Calculations on C2H6 adsorbed on bare RuAl(110) (coverage 1.00 per nm², intact) with vdW-DF2 (remark: the same calculation in r2SCAN+rVV10 missed its lab check) yield an adsorption energy E_ads (negative = exothermic) of -0.26 eV. With r2SCAN+rVV10, we obtain for the reaction GeH4(g) → GeH3* + H* (dissociative adsorption) at the two atoms of one dimer (bare Si and bare Si) on clean Si(001)-2×1, with one As atom in the nearest like top site that isn't bonded to the site (2.36 nm² cell) a zero-point energy correction to the activation energy from the adsorbed state of -0.02 eV, a ZPE correction to the apparent activation barrier, measured from the separated reactants of 0.00 eV, a ΔZPE_ads before reaction of 0.03 eV and a ZPE(product) − ZPE(separated reactants) of 0.05 eV.